Within r2SCAN+rVV10//rev-vdW-DF2, *CH$_{3}$OH → *CH$_{2}$OH + *H on C$_{6}$H$_{6}$*-precovered Mo(321), 1.2 C$_{6}$H$_{6}$* nm⁻² (surface cell area 1.67 nm²) (remark: not checked against measurements) is found to have a surface reaction energy ΔE, each adsorbate in its own cell of -0.79 eV.